## gallium dopant replacing silicon at site 1 of atomic plane 2 (coordinated by 4 Si) at the interface between silicon and amorphous Ti0.33Si0.67, sample 2
r2SCAN (VASP, relaxed) results
bulk-to-site segregation energy: -0.318 eV
ΔSBH for electrons: 0.140 eV
volume expansion caused by the dopant: 0.646 Å3

## a Σ5(210) grain boundary in Ir with P in hole 1
LDA (CP2K, unrelaxed, minimal basis) results
RA: 0.4405 fΩ m²

## Sn-doped a-Ti0.50(Si,Ge)0.50/Si0.5Ge0.5 contact (wide sample 2, dopant on Si site 1 in plane 2, coordination: 3 Ge + 1 Si)
PET-MAD (a learned potential, unrelaxed) results
bulk-to-site segregation energy: 0.139 eV

## Ga hopping along O-Y(for Si⁴⁺)-O at a Si(110)/SiO2 interface, model C (around 1: Si-O-Si 123° and 144°) at -4.0% strain
PET-MAD (a learned potential) results
ΔE of the hop: 0.622 eV
migration energy: 0.683 eV

## Σ17(410) grain boundary in Cu (structure 2) with S at interstitial sites 1 and 3
PET-MAD (a learned potential) results
ΔE_seg per defect: -1.04 eV
excess volume per unit area: 1.39 Å

## B-on-Ge defect in atomic layer 2 (site 3, next to 1 Ge and 3 Si atoms) of the Si0.5Ge0.5/amorphous Ti0.33(Si,Ge)0.67 junction, sample 1
r2SCAN (VASP, relaxed) results
bulk-to-site segregation energy: -0.0447 eV
ΔSBH for electrons: 0.508 eV
volume expansion caused by the dopant: -13.0 Å3

## Ga_Si in the film at the a-Ti0.50(Si,Ge)0.50/Si0.5Ge0.5 interface (sample 9, site 3, neighbors: 6 Ti, 1 Ge, 1 Si)
PET-MAD (a learned potential, unrelaxed) results
bulk-to-site segregation energy: 0.11 eV

## Σ13(510) grain boundary in Cu (second structure) with vacancies at both the loose site and the tight site
r2SCAN meta-GGA results
ΔE_seg per defect: -1.07 eV
grain boundary energy: 1.16 J/m2
excess volume per unit area: 0.273 Å
RA: 0.1426 fΩ m²

## Mo Σ7(123) GB + S_Mo (tight site)
PET-MAD (a learned potential) results
ΔE_seg per defect: -2.02 eV
grain boundary energy: -0.00494 J/m2
excess volume per unit area: 0.717 Å

## (20$\bar{2}$1) ruthenium grain boundary with oxygen and carbon in interstices 1 and 3, respectively, and fluorine replacing the host atom at the spacious site
r2SCAN (our DFT code, relaxing) results
ΔE_seg per defect: -1.72 eV
excess volume per unit area: 1.18 Å
RA: 1.120 fΩ m²

## In-on-Ge defect in atomic layer 2 (site 3, next to 3 Ge and 1 Si atoms) of the Si0.5Ge0.5/amorphous Ti0.50(Si,Ge)0.50 junction, sample 21
r2SCAN (our DFT code, unrelaxed, spin orbit: False) results
bulk-to-site segregation energy: -0.524 eV
ΔSBH for electrons: 0.229 eV

## a (20-21) grain boundary in Ru with C in hole 1 and C in hole 2 and C in hole 3
PET-MAD (a learned potential) results
ΔE_seg per defect: 0.126 eV
grain boundary energy: 1.08 J/m2
excess volume per unit area: 1.07 Å

## antimony dopant replacing silicon at site 1 of atomic plane 4 (coordinated by 4 Si) at the interface between silicon and amorphous Ni0.50Si0.50, sample 1
r2SCAN (VASP, relaxed) results
bulk-to-site segregation energy: -0.37 eV
ΔSBH for electrons: -0.722 eV
volume expansion caused by the dopant: 7.24 Å3

## (10-13) ruthenium grain boundary (form 2) with both the spacious and the compressed lattice site vacant
PET-MAD (a learned potential) results
ΔE_seg per defect: -0.313 eV
grain boundary energy: 3.71 J/m2
excess volume per unit area: 0.997 Å

## Si hopping along Si¹⁺-O-C(for Si⁴⁺) at a Si(110)/SiO2 interface, model A (across 8: Si-O-Si 135°) at -0.1% strain
PET-MAD (a learned potential) results
ΔE of the hop: -1.90 eV
migration energy: 0.0430 eV

## Se for Si in plane 1 (site 3, with 3 Ti and 3 Si as neighbours) at a contact of amorphous Ti0.50Si0.50 on Si, sample 23
PET-MAD (a learned potential, unrelaxed) results
bulk-to-site segregation energy: -1.13 eV

## amorphous Ti0.62Si0.38 contact on Si (sample 2) with Sn in place of the Si atom at site 8 in the film (adjacent to 8 Ti and 1 Si)
r2SCAN meta-GGA results
volume expansion caused by the dopant: 4.58 Å3
residual energy after dopant removal: 0.0013 eV
residual volume change after dopant removal (absolute value): 0.33 Å3

## As-on-Ge defect in atomic layer 2 (site 1, next to 2 Ge and 2 Si atoms) of the Si0.5Ge0.5/amorphous Ti0.50(Si,Ge)0.50 junction, sample 2
r2SCAN (VASP, relaxed) results
bulk-to-site segregation energy: -0.567 eV
ΔSBH for electrons: -0.0876 eV
volume expansion caused by the dopant: 2.64 Å3

## substitutional Se on the Si site (site 4, 4 Ti and 2 Ge neighbors) in the amorphous Ti0.50(Si,Ge)0.50 contact film on Si0.5Ge0.5 (sample 14)
a tunnelling model on HSE06+SOC results
common logarithm of the specific contact resistance ρc in Ω·cm²: -8.59

## As-on-Si defect in atomic layer 5 (site 1, next to 4 Si atoms) of the Si/amorphous Ti0.50Si0.50 junction, wide sample 1
r2SCAN meta-GGA results
volume expansion caused by the dopant: -0.201 Å3
residual energy after dopant removal: -8e-05 eV
residual volume change after dopant removal (absolute value): 0.15 Å3

## Mg defect of charge +2 migrating via a 136° Si⁴⁺-O-Si⁴⁺ linkage (across linkage 22) in model A of the amorphous SiO2 network
PET-MAD (a learned potential) results
form. energy (ref. atom in c-Si and same-charge host): -1.64 eV
ΔE of the hop: 3.26 eV

## insertion of GaF into the H3Si–SiH3 bond
OrbMol (a learned potential, on PBE0 structures) results
ΔE‡ for insertion: 197.12 kJ/mol
ΔE of reaction: -7.32 kJ/mol
singlet–triplet splitting of the attacking species: 126.19 kJ/mol

## Σ17(530) grain boundary in W (structure 2) with B at interstitial site 1 and C at interstitial site 2
r2SCAN (our DFT code, relaxing) results
ΔE_seg per defect: -3.68 eV
grain boundary energy: -1.16 J/m2
excess volume per unit area: 0.487 Å
RA: 1.335 fΩ m²

## Σ3(112) grain boundary in Cu with C at interstitial sites 1 and 2 (2-fold supercell)
PET-MAD (a learned potential) results
ΔE_seg per defect: -0.536 eV
grain boundary energy: 0.106 J/m2
excess volume per unit area: 0.442 Å